optB88-vdW//r2SCAN+rVV10 predicts that the reaction O-H* + Hf(NEtMe)4 → O-Hf(NEtMe)3* + HNEtMe (Hf(NEtMe)4 = tetrakis(ethylmethylamido)hafnium) on amorphous HfO2 with 6.7 OH per nm² (1.19 nm² cell) (remark: r2SCAN+rVV10 missed its lab check on barriers; crowded by its periodic images; includes a rearrangement of the surface; one patch of a glass that a learned potential made) has an activation barrier (from the adsorbed state) of 0.05 eV. optB88-vdW//r2SCAN+rVV10 predicts that the reaction Co(CO)3(NO) → O* + C3CoNO3* on bare TiN(100) surface (1.16 nm² of surface per supercell) (remark: r2SCAN+rVV10 missed its lab check on barriers; its electronic state is in doubt; other bonds change too; the adsorbed molecule has a nearly broken bond) has an activation barrier (from the adsorbed state) of 0.58 eV.